First-principles data

compound	system	theory	remark	thickness above which it is more stable than the rutile (P42/mnm) phase (at that phase's density) [nm]
free film of brookite (Pbca) TiO2	bare, from bulk and surface energies alone	LDA on r2SCAN+rVV10 geometries	the same calculation in r2SCAN+rVV10 missed its lab check; probably wrong, as the bulk phases come out in the wrong order; rough under about 2 nm	1.9